Relaxed structures from a DFT study of Au on Si's site at the perfect 60° dislocation in Si (Fd-3m)

They can include metastable forms and reference structures, such as a clean host or a free molecule. Learned potentials proposed many of the starting structures, and made any amorphous part.

The defect in the dipole's cell (AuSi575, charge -1), relaxed in r2SCAN:
576
Lattice="18.2425 -18.9558 -1.0481 21.6862 18.9558 0.6063 0 0 15.3992" pbc="T T T"
Si 23.819 -0.402 -0.2
Si 25.957 0.444 -0.219
Si 17.622 -2.762 -0.062
Si 19.825 -16.201 0.011
Si 22.11 -15.403 0.023
Si 20.047 -6.724 0.05
Si 22.258 -5.929 0.046
Si 15.474 -3.599 0.006
Si 22.097 -3.563 -0.042
Si 29.11 -3.32 0.032
Si 24.304 -2.741 -0.031
Si 15.481 -15.434 0.066
Si 15.636 -13.083 0.135
Si 22.274 -13.034 0.072
Si 17.841 -12.252 0.088
Si 24.548 -12.271 0.112
Si 17.889 -9.893 0.106
Si 24.594 -9.876 0.108
Si 20.099 -9.088 0.082
Si 13.499 -6.835 0.144
Si 26.843 -6.647 0.114
Si 15.64 -5.952 0.086
Si 11.298 -3.182 0.14
Si 13.539 -9.153 0.174
Si 26.851 -9.075 0.166
Si 29.104 -5.772 0.164
Si 11.34 -9.884 0.342
Si 31.56 -2.642 0.314
Si 10.893 -0.934 0.329
Si 32.232 -0.326 0.434
Si 9.128 -6.145 0.481
Si 38.804 -0.423 0.516
Si 34.508 0.396 0.512
Si 6.913 -6.787 0.603
Si 9.144 -3.86 0.586
Si 34.948 2.731 0.727
Si 4.994 -2.748 0.756
Si 30.796 3.838 0.889
Si 33.024 6.767 0.879
Si 5.437 -0.413 0.97
Si 7.711 0.308 1.039
Si 1.152 0.412 0.977
Si 30.809 6.124 0.999
Si 29.049 0.908 1.125
Si 8.401 2.617 1.134
Si 28.597 9.863 1.14
Si 28.642 3.155 1.328
Si 10.842 3.287 1.344
Si 10.842 5.739 1.3
Si 26.439 6.814 1.333
Si 13.093 9.039 1.331
Si 26.398 9.133 1.306
Si 17.674 5.913 1.433
Si 24.295 5.937 1.391
Si 13.098 6.621 1.372
Si 19.885 6.711 1.43
Si 19.835 9.075 1.402
Si 15.343 9.861 1.379
Si 22.045 9.882 1.376
Si 22.096 12.24 1.397
Si 15.389 12.259 1.369
Si 17.666 13.022 1.417
Si 24.303 13.067 1.35
Si 24.462 15.419 1.42
Si 15.62 2.724 1.495
Si 22.309 2.748 1.535
Si 17.827 3.548 1.513
Si 24.459 3.583 1.466
Si 17.859 15.39 1.474
Si 20.136 16.188 1.485
Si 13.973 -0.459 1.673
Si 20.538 -0.414 1.72
Si 27.182 -0.294 1.727
Si 16.11 0.387 1.66
Si 22.716 0.404 1.723
Si 18.757 -15.4 1.946
Si 18.754 -3.57 1.877
Si 25.543 -3.499 1.921
Si 14.371 -2.809 1.924
Si 20.938 -2.762 1.865
Si 27.783 -2.609 1.938
Si 16.521 -16.238 1.97
Si 18.929 -13.039 2.002
Si 21.168 -12.238 1.997
Si 21.22 -9.87 2.006
Si 16.794 -9.1 2.037
Si 23.458 -9.08 2.023
Si 16.737 -6.746 2.011
Si 23.421 -6.7 1.984
Si 18.921 -5.93 1.967
Si 25.657 -5.885 2.018
Si 12.361 -3.911 2.045
Si 14.574 -12.265 2.068
Si 14.61 -9.928 2.095
Si 27.974 -9.917 2.113
Si 30.226 -6.611 2.137
Si 12.434 -6.193 2.122
Si 32.519 -5.878 2.244
Si 10.236 -9.166 2.305
Si 32.633 -3.49 2.274
Si 34.988 -2.761 2.346
Si 31.169 0.704 2.258
Si 10.229 -6.866 2.366
Si 35.5 -0.43 2.437
Si 8.128 -2.953 2.547
Si 37.771 0.38 2.456
Si 5.866 -5.966 2.552
Si 5.942 -3.639 2.648
Si 33.953 3.609 2.67
Si 10.847 -0.901 2.774
Si 31.748 2.93 2.757
Si 34.054 5.94 2.774
Si 2.195 -0.398 2.901
Si 4.482 0.405 2.939
Si 8.57 -0.671 2.959
Si 4.956 2.743 2.996
Si 29.716 6.824 2.975
Si 29.697 9.127 3.036
Si 7.301 3.465 3.061
Si 7.421 5.857 3.095
Si 27.551 6.042 3.238
Si 9.71 6.601 3.2
Si 11.963 9.906 3.225
Si 25.309 9.934 3.225
Si 12.15 2.623 3.324
Si 14.288 5.87 3.315
Si 16.52 6.693 3.347
Si 23.187 6.734 3.311
Si 16.481 9.074 3.313
Si 23.135 9.086 3.291
Si 18.72 9.861 3.329
Si 18.772 12.229 3.339
Si 25.346 12.26 3.26
Si 21.014 13.03 3.334
Si 25.559 2.794 3.406
Si 14.397 3.49 3.389
Si 21.172 3.558 3.44
Si 27.649 3.716 3.363
Si 21.005 5.918 3.359
Si 21.201 15.39 3.398
Si 23.443 16.22 3.377
Si 12.688 0.304 3.502
Si 18.989 2.749 3.457
Si 17.218 -0.425 3.625
Si 19.38 0.401 3.614
Si 23.926 -0.391 3.671
Si 26.096 0.482 3.667
Si 15.483 -3.605 3.848
Si 22.112 -3.554 3.809
Si 17.628 -2.769 3.789
Si 24.331 -2.738 3.827
Si 19.823 -16.197 3.861
Si 15.464 -15.434 3.902
Si 22.105 -15.394 3.872
Si 22.273 -13.028 3.921
Si 17.839 -12.253 3.936
Si 20.101 -9.085 3.93
Si 20.052 -6.72 3.896
Si 15.639 -5.959 3.941
Si 22.265 -5.922 3.897
Si 11.221 -3.001 3.855
Si 15.629 -13.079 3.973
Si 24.546 -12.264 3.96
Si 17.889 -9.892 3.955
Si 24.594 -9.871 3.958
Si 26.85 -9.071 4.02
Si 13.511 -6.876 4.049
Si 26.839 -6.644 3.974
Si 29.091 -5.758 4.042
Si 29.081 -3.308 3.981
Si 13.542 -9.186 4.053
Si 11.336 -9.909 4.197
Si 31.508 -2.641 4.192
Si 32.054 -0.303 4.208
Si 9.137 -6.1 4.319
Si 34.402 0.406 4.327
Si 6.924 -6.759 4.445
Si 9.137 -3.801 4.411
Si 38.806 -0.43 4.368
Si 5.023 -2.749 4.622
Si 34.921 2.732 4.562
Si 33.013 6.738 4.737
Si 1.135 0.418 4.819
Si 30.802 3.778 4.769
Si 5.542 -0.423 4.859
Si 30.8 6.077 4.862
Si 7.884 0.289 4.976
Si 8.436 2.626 4.995
Si 28.6 9.888 4.984
Si 26.426 6.854 5.128
Si 26.395 9.165 5.126
Si 10.858 3.3 5.201
Si 10.848 5.751 5.153
Si 24.292 5.952 5.229
Si 13.098 6.642 5.215
Si 13.085 9.071 5.175
Si 15.342 9.866 5.23
Si 22.048 9.879 5.227
Si 22.098 12.239 5.249
Si 15.386 12.26 5.231
Si 24.31 13.062 5.211
Si 15.612 2.721 5.343
Si 28.715 2.979 5.322
Si 24.44 3.602 5.308
Si 17.672 5.91 5.285
Si 19.885 6.707 5.282
Si 19.835 9.073 5.254
Si 17.663 13.019 5.267
Si 17.83 15.386 5.317
Si 24.483 15.417 5.283
Si 20.117 16.185 5.326
Si 22.297 2.755 5.375
Si 17.825 3.542 5.363
Si 13.842 -0.505 5.495
Si 20.543 -0.413 5.547
Si 16.009 0.374 5.495
Si 22.705 0.411 5.536
Si 18.753 -3.574 5.725
Si 20.932 -2.761 5.706
Si 27.241 -0.313 5.676
Si 16.505 -16.234 5.813
Si 18.749 -15.403 5.795
Si 21.165 -12.241 5.849
Si 23.419 -6.702 5.839
Si 18.929 -5.932 5.817
Si 12.29 -3.742 5.808
Si 25.536 -3.504 5.799
Si 14.375 -2.813 5.761
Si 18.925 -13.042 5.852
Si 14.592 -12.279 5.923
Si 21.218 -9.872 5.857
Si 16.799 -9.098 5.887
Si 23.457 -9.083 5.876
Si 16.746 -6.743 5.861
Si 12.386 -6.067 5.938
Si 25.655 -5.887 5.884
Si 27.781 -2.63 5.894
Si 14.628 -9.953 5.955
Si 27.975 -9.909 5.968
Si 30.221 -6.595 6.013
Si 10.239 -9.148 6.145
Si 32.515 -5.864 6.102
Si 32.628 -3.472 6.144
Si 10.221 -6.846 6.205
Si 34.983 -2.755 6.197
Si 31.368 0.648 6.23
Si 35.457 -0.418 6.254
Si 37.749 0.384 6.288
Si 5.884 -5.96 6.407
Si 8.19 -2.953 6.421
Si 29.088 0.882 6.413
Si 5.987 -3.63 6.513
Si 33.998 3.618 6.536
Si 31.811 2.931 6.635
Si 34.071 5.945 6.631
Si 2.175 -0.394 6.727
Si 4.444 0.417 6.746
Si 4.955 2.749 6.836
Si 29.708 6.845 6.815
Si 8.772 -0.728 6.916
Si 7.302 3.482 6.901
Si 7.42 5.869 6.94
Si 29.701 9.145 6.876
Si 9.709 6.61 7.049
Si 27.572 3.89 7.131
Si 27.503 6.172 7.056
Si 23.141 9.086 7.144
Si 11.962 9.919 7.084
Si 25.327 9.909 7.085
Si 25.364 12.246 7.115
Si 12.153 2.592 7.181
Si 25.543 2.821 7.232
Si 14.393 3.484 7.236
Si 14.282 5.869 7.16
Si 21.013 5.917 7.21
Si 16.515 6.69 7.196
Si 23.197 6.734 7.164
Si 16.476 9.072 7.164
Si 18.716 9.859 7.177
Si 18.767 12.227 7.19
Si 21.008 13.027 7.181
Si 21.191 15.387 7.235
Si 23.426 16.224 7.212
Si 18.993 2.748 7.307
Si 21.177 3.557 7.293
Si 17.218 -0.421 7.441
Si 12.752 0.278 7.424
Si 19.392 0.401 7.445
Si 23.808 -0.395 7.502
Si 25.931 0.486 7.475
Si 17.621 -2.763 7.632
Si 19.826 -16.2 7.708
Si 22.11 -15.402 7.721
Si 20.05 -6.723 7.75
Si 15.473 -3.599 7.703
Si 22.085 -3.559 7.652
Si 24.283 -2.736 7.673
Si 15.48 -15.435 7.767
Si 15.635 -13.084 7.834
Si 22.275 -13.033 7.771
Si 17.841 -12.252 7.788
Si 24.549 -12.268 7.813
Si 17.889 -9.892 7.805
Si 24.596 -9.872 7.812
Si 20.1 -9.087 7.782
Si 13.499 -6.835 7.843
Si 26.843 -6.639 7.838
Si 15.64 -5.952 7.785
Si 22.261 -5.925 7.751
Si 11.299 -3.181 7.841
Si 13.539 -9.153 7.873
Si 26.852 -9.068 7.877
Si 29.096 -5.747 7.936
Si 11.34 -9.884 8.041
Si 29.09 -3.29 7.953
Si 10.894 -0.933 8.03
Si 31.547 -2.638 8.096
Si 9.128 -6.145 8.181
Si 38.803 -0.423 8.209
Si 32.223 -0.324 8.159
Si 34.501 0.396 8.225
Si 6.914 -6.786 8.303
Si 9.146 -3.859 8.287
Si 34.946 2.731 8.431
Si 4.994 -2.748 8.454
Si 30.795 3.837 8.596
Si 33.024 6.766 8.579
Si 5.438 -0.412 8.668
Si 7.712 0.309 8.737
Si 1.152 0.412 8.671
Si 30.809 6.123 8.7
Si 8.402 2.618 8.833
Si 28.597 9.864 8.839
Si 29.036 0.901 8.862
Si 28.64 3.153 9.032
Si 10.843 3.29 9.041
Si 10.842 5.743 8.998
Si 26.437 6.817 9.034
Si 13.085 9.06 9.024
Si 26.398 9.134 9.007
Si 24.303 13.067 9.048
Si 17.675 5.913 9.132
Si 24.291 5.944 9.09
Si 13.095 6.634 9.061
Si 19.886 6.711 9.128
Si 19.835 9.075 9.101
Si 15.34 9.868 9.08
Si 22.046 9.879 9.074
Si 22.096 12.238 9.095
Si 15.382 12.266 9.089
Si 17.662 13.024 9.117
Si 24.462 15.418 9.117
Si 15.622 2.724 9.193
Si 22.303 2.753 9.235
Si 17.829 3.548 9.211
Si 24.45 3.595 9.163
Si 17.849 15.392 9.161
Si 20.131 16.189 9.17
Si 13.974 -0.459 9.372
Si 20.53 -0.411 9.418
Si 27.124 -0.259 9.406
Si 16.112 0.387 9.359
Si 22.704 0.411 9.422
Si 18.761 -15.399 9.644
Si 18.745 -3.57 9.574
Si 25.509 -3.481 9.623
Si 14.374 -2.81 9.623
Si 20.924 -2.76 9.558
Si 16.527 -16.237 9.668
Si 18.931 -13.039 9.701
Si 21.168 -12.238 9.697
Si 21.221 -9.87 9.706
Si 16.794 -9.1 9.736
Si 23.457 -9.079 9.726
Si 16.736 -6.746 9.71
Si 23.43 -6.696 9.689
Si 18.92 -5.93 9.665
Si 25.664 -5.875 9.744
Si 12.364 -3.91 9.745
Si 14.574 -12.265 9.768
Si 14.61 -9.928 9.794
Si 27.976 -9.923 9.82
Si 12.435 -6.192 9.821
Si 27.675 -2.521 9.8
Si 30.219 -6.618 9.891
Si 10.236 -9.166 10.005
Si 32.512 -5.863 9.965
Si 32.677 -3.474 10.025
Si 35.014 -2.761 10.044
Si 31.162 0.688 9.992
Si 10.23 -6.866 10.066
Si 35.516 -0.426 10.142
Si 8.127 -2.953 10.246
Si 37.78 0.381 10.153
Si 5.866 -5.965 10.251
Si 5.941 -3.638 10.348
Si 33.954 3.609 10.374
Si 10.847 -0.9 10.475
Si 31.75 2.92 10.459
Si 34.054 5.939 10.474
Si 2.194 -0.398 10.597
Si 4.481 0.404 10.636
Si 8.57 -0.671 10.658
Si 4.954 2.741 10.694
Si 29.716 6.825 10.674
Si 29.697 9.128 10.735
Si 7.301 3.463 10.759
Si 7.42 5.854 10.794
Si 27.55 6.045 10.939
Si 9.709 6.598 10.899
Si 11.966 9.904 10.931
Si 25.308 9.935 10.925
Si 12.15 2.623 11.022
Si 14.286 5.874 11.007
Si 16.52 6.693 11.044
Si 23.187 6.733 11.015
Si 16.48 9.073 11.012
Si 23.134 9.086 10.994
Si 18.72 9.861 11.026
Si 18.773 12.23 11.037
Si 25.345 12.261 10.959
Si 21.015 13.03 11.031
Si 25.546 2.817 11.107
Si 14.397 3.493 11.083
Si 21.171 3.562 11.141
Si 27.645 3.72 11.063
Si 21.004 5.92 11.06
Si 21.198 15.39 11.088
Si 23.44 16.219 11.07
Si 12.69 0.304 11.2
Si 18.989 2.749 11.158
Si 17.218 -0.424 11.326
Si 19.379 0.402 11.316
Si 23.911 -0.383 11.369
Si 26.068 0.515 11.358
Si 15.485 -3.604 11.549
Si 22.081 -3.555 11.507
Si 17.629 -2.768 11.491
Si 24.283 -2.737 11.515
Si 19.822 -16.201 11.56
Si 15.481 -15.42 11.601
Si 22.102 -15.401 11.571
Si 22.267 -13.038 11.62
Si 17.845 -12.248 11.635
Si 20.101 -9.085 11.629
Si 20.049 -6.72 11.595
Si 15.639 -5.959 11.64
Si 22.26 -5.922 11.595
Au 29.181 -3.3 11.606
Si 11.221 -3.001 11.555
Si 15.638 -13.07 11.672
Si 24.536 -12.28 11.659
Si 17.891 -9.889 11.654
Si 24.585 -9.894 11.657
Si 26.831 -9.097 11.722
Si 13.512 -6.876 11.748
Si 26.865 -6.687 11.679
Si 13.542 -9.186 11.753
Si 29.078 -5.77 11.8
Si 11.337 -9.909 11.896
Si 31.545 -2.61 11.927
Si 32.137 -0.314 11.911
Si 9.137 -6.099 12.019
Si 34.437 0.44 12.031
Si 6.923 -6.759 12.145
Si 9.137 -3.8 12.111
Si 38.812 -0.431 12.067
Si 5.019 -2.749 12.321
Si 34.948 2.75 12.263
Si 33.014 6.739 12.436
Si 1.137 0.416 12.517
Si 30.804 3.778 12.465
Si 5.538 -0.424 12.559
Si 30.8 6.077 12.561
Si 7.882 0.288 12.675
Si 8.434 2.624 12.694
Si 28.6 9.889 12.683
Si 26.425 6.856 12.828
Si 26.394 9.167 12.827
Si 10.857 3.297 12.9
Si 10.848 5.746 12.852
Si 24.292 5.95 12.937
Si 13.1 6.632 12.913
Si 13.089 9.053 12.874
Si 15.344 9.861 12.929
Si 22.047 9.88 12.927
Si 22.098 12.241 12.948
Si 15.394 12.253 12.931
Si 24.309 13.063 12.91
Si 15.611 2.724 13.042
Si 28.718 2.973 13.016
Si 24.441 3.598 13.022
Si 17.671 5.909 12.984
Si 19.884 6.709 12.983
Si 19.834 9.074 12.953
Si 17.668 13.018 12.966
Si 17.852 15.384 13.015
Si 24.477 15.418 12.982
Si 20.129 16.184 13.024
Si 22.296 2.758 13.079
Si 17.825 3.542 13.063
Si 13.842 -0.504 13.196
Si 16.008 0.376 13.195
Si 22.703 0.414 13.239
Si 20.542 -0.413 13.252
Si 27.236 -0.312 13.331
Si 18.751 -3.573 13.432
Si 20.93 -2.761 13.415
Si 27.719 -2.637 13.42
Si 16.511 -16.233 13.512
Si 18.752 -15.404 13.496
Si 21.164 -12.244 13.548
Si 23.414 -6.709 13.534
Si 18.928 -5.931 13.517
Si 12.291 -3.742 13.508
Si 25.506 -3.519 13.458
Si 14.376 -2.813 13.462
Si 18.925 -13.043 13.552
Si 14.594 -12.277 13.623
Si 21.215 -9.875 13.557
Si 16.8 -9.097 13.587
Si 23.452 -9.09 13.572
Si 16.745 -6.743 13.561
Si 12.386 -6.067 13.637
Si 25.649 -5.905 13.559
Si 14.629 -9.952 13.655
Si 27.977 -9.927 13.663
Si 30.237 -6.668 13.678
Si 10.239 -9.149 13.845
Si 32.516 -5.866 13.79
Si 32.703 -3.469 13.802
Si 10.221 -6.846 13.905
Si 35.025 -2.759 13.907
Si 35.48 -0.417 13.948
Si 31.39 0.651 13.903
Si 37.761 0.384 13.99
Si 5.883 -5.96 14.107
Si 8.188 -2.953 14.12
Si 29.103 0.861 14.076
Si 5.984 -3.63 14.212
Si 34.002 3.622 14.232
Si 31.815 2.931 14.33
Si 34.073 5.947 14.33
Si 2.173 -0.394 14.429
Si 4.442 0.415 14.448
Si 4.953 2.746 14.536
Si 29.708 6.844 14.513
Si 8.77 -0.728 14.616
Si 7.3 3.477 14.601
Si 7.418 5.862 14.639
Si 29.7 9.144 14.575
Si 9.707 6.6 14.75
Si 27.575 3.885 14.824
Si 27.502 6.168 14.754
Si 23.14 9.088 14.845
Si 11.975 9.876 14.795
Si 25.326 9.91 14.785
Si 25.363 12.247 14.815
Si 12.151 2.592 14.881
Si 25.557 2.797 14.941
Si 14.392 3.482 14.937
Si 14.282 5.866 14.862
Si 21.012 5.918 14.912
Si 16.515 6.688 14.897
Si 23.196 6.735 14.868
Si 16.479 9.067 14.862
Si 18.716 9.859 14.878
Si 18.771 12.227 14.889
Si 21.01 13.028 14.882
Si 21.19 15.388 14.94
Si 23.425 16.224 14.916
Si 18.993 2.749 15.009
Si 21.177 3.557 14.996
Si 17.217 -0.42 15.143
Si 12.751 0.278 15.124
Si 19.392 0.401 15.149
